Simulation summary

According to r2SCAN+rVV10, Th₂N₂Te [P3̄m1, No. 164] has an E_f of -2.03 eV/atom.
At the DFT (PBEsol) level, L12 ZrPt₃ [Pm3̄m, No. 221] shows an E_f of -1.06 eV/atom. As measured, ZrPt3 (P63/mmc) has a formation enthalpy of -552 kJ/mol (298 K).
According to r2SCAN meta-GGA, CaAuPb [F4̄3m, No. 216] has an E_f of -0.65 eV/atom.
According to r2SCAN meta-GGA, D022 TaNi₃ has an E_f of -0.34 eV/atom.
At the r2SCAN meta-GGA level, ThPt₂Si₂ [P4/nmm, No. 129] shows an E_f of -1.19 eV/atom.
According to r2SCAN meta-GGA, YNi₂Th₂N₅ [Immm, No. 71] has an E_f of -1.20 eV/atom.
At the r2SCAN+rVV10 level, CoSbS [P2₁/c, No. 14] shows an E_f of -0.39 eV/atom.
According to r2SCAN meta-GGA, Ba₅Al₄HfO₁₃ [P6₃/mmc, No. 194] has an E_f of -3.27 eV/atom.
At the r2SCAN meta-GGA level, InRhV₂O₈ [Pmma, No. 51] shows an E_f of -2.06 eV/atom.
According to r2SCAN+rVV10, Li₁₁Ta₃O₁₂F₂ [P1, No. 1] has an E_f of -2.79 eV/atom.
According to r2SCAN meta-GGA, WIr₂ [Cmcm, No. 63] has an E_f of -0.34 eV/atom.
According to r2SCAN meta-GGA, Nb₅Te₄ [I4/m, No. 87] has an E_f of -0.44 eV/atom.
According to r2SCAN+rVV10, Pd₂Pb₂Ge [Pnnm, No. 58] has an E_f of -0.29 eV/atom.
At the r2SCAN+rVV10 level, YAlO₃ [R3̄c, No. 167] shows an E_f of -3.69 eV/atom. In experiments on YAlO3 (perovskite, Pnma), the formation enthalpy is -1813.4 kJ/mol (298 K).
At the r2SCAN+rVV10 level, Rh₂Pb₃ [P3̄m1, No. 164] shows an E_f of -0.04 eV/atom.
At the r2SCAN+rVV10 level, Zn(OH)₂ [Cmc2₁, No. 36] shows an E_f of -1.29 eV/atom. In experiments on Zn(OH)2 (I, P212121), the formation enthalpy is -153.5 kcal/mol (298 K, stable form).
According to r2SCAN meta-GGA, CdGa₂O₄ spinel has an E_f of -1.86 eV/atom. As measured, CdGa2O4 (Fd-3m) has a formation enthalpy of -1355 kJ/mol (298 K).
At the r2SCAN meta-GGA level, ZnIr₂Se₄ [C2/m, No. 12] shows an E_f of -0.37 eV/atom.
According to r2SCAN meta-GGA, YFeC₂ [Amm2, No. 38] has an E_f of -0.28 eV/atom.
At the r2SCAN meta-GGA level, Mg2NiZn3 [R-3m] shows an E_f of -0.25 eV/atom.
According to r2SCAN meta-GGA, GdCoGa₅ [P4/mmm, No. 123] has an E_f of -0.44 eV/atom.
At the r2SCAN+rVV10 level, BaSeS [P4/mmm] shows an E_f of -1.59 eV/atom.
According to r2SCAN meta-GGA, VIrSb [F4̄3m, No. 216] has an E_f of -0.43 eV/atom.
At the DFT (PBE) level, LaCrGe₃ [P6₃/mmc, No. 194] shows an E_f of -0.45 eV/atom.
At the r2SCAN meta-GGA level, CaPd₂Sb [Fm3̄m, No. 225] shows an E_f of -0.73 eV/atom.
At the DFT (PBE) level, Th₃Si [Pm3̄m, No. 221] shows an E_f of -0.17 eV/atom.
According to r2SCAN meta-GGA, CsYSe₂ [P6₃/mmc, No. 194] has an E_f of -2.03 eV/atom.
At the r2SCAN+U level, Ba₂BiNiO₆ [Fm3̄m, No. 225] shows an E_f of -1.91 eV/atom.
At the r2SCAN+rVV10 level, LaNiSbO₆ [P312, No. 149] shows an E_f of -2.08 eV/atom.
At the r2SCAN meta-GGA level, cubic CsSrCl3 [Pm-3m] shows an E_f of -2.62 eV/atom.
At the r2SCAN+rVV10 level, RbGeBr₃ [Pc, No. 7] shows an E_f of -1.18 eV/atom.
At the r2SCAN meta-GGA level, KBiIr₂O₆ [R3̄, No. 148] shows an E_f of -1.10 eV/atom.